Calculated properties

Crystal	System	Functional	Remark	ΔEB(O 1s, initial state) with respect to the pristine-film O average [eV]	Initial-state O 1s core-level shift (CLS) from the same atom's binding energy in the pristine structure [eV]
In-Ga-O in the amorphous phase (In:Ga at. ratio 1:1)	O atom (bonded to 2 In and 1 Ga; 3.55 Å from the defect) at an O vacancy (charge +2; the missing O was bonded to 1 In and 2 Ga; nearest metals Ga at 1.9 Å, In at 2.5 Å, Ga at 2.7 Å, In at 3.4 Å and Ga at 3.5 Å)	r²SCAN	not checked against measurements; a learned potential made the glass; includes a lasting rearrangement of the glass; without the cell's charged background, about 0.2 eV higher per unit of positive charge; with the core hole its sign may differ	-0.02	-0.06
In-Ga-Zn oxide (amorphous, 1:1:2 metal atomic ratio)	O atom (bonded to 1 In, 1 Ga and 1 Zn; 3.48 Å from the defect) at an O vacancy (charge +2; the missing O was bonded to 2 In and 2 Zn; nearest metals In at 2.0 Å, Zn at 2.4 Å, In at 2.5 Å, Zn at 3.2 Å and Zn at 3.3 Å)	r²SCAN	not checked against measurements; a learned potential made the glass; includes a lasting rearrangement of the glass; without the cell's charged background, about 0.2 eV higher per unit of positive charge; with the core hole its sign may differ	0.23	-0.13
amorphous In-Ga-Zn oxide (In:Ga:Zn = 5:1:3)	O atom (bonded to 2 In and 1 Ga; 3.50 Å from the defect) at an O vacancy (charge +2; the missing O was bonded to 1 Ga and 2 Zn; nearest metals Zn at 2.4 Å, Zn at 2.5 Å, Ga at 2.7 Å, In at 2.9 Å and Ga at 3.4 Å)	r²SCAN	not checked against measurements; a learned potential made the glass; without the cell's charged background, about 0.2 eV higher per unit of positive charge; with the core hole its sign may differ	-0.46	0.11
am-InGaZnO4	O atom (bonded to 2 Ga and 1 Zn; 2.67 Å from the defect) at an O vacancy holding one H (charge -1; as H on metal; the missing O was bonded to 1 Ga and 2 Zn; nearest metals Zn at 1.9 Å, Ga at 2.0 Å, Zn at 2.1 Å, Ga at 2.6 Å and Zn at 2.9 Å)	r²SCAN	not checked against measurements; a learned potential made the glass; metals trap two of the electrons, and in HSE06 such forms are almost never as stable as charge +1; includes a lasting rearrangement of the glass; without the cell's charged background, about 0.2 eV higher per unit of positive charge; with the core hole its sign may differ	0.31	-0.06